Calculated properties

1. LaGaWO₆ in P312: GAM volume 13.7 Å³/atom
2. Li3AgLu4S8 in P-3m1: PBEsol volume 19.2 Å³/atom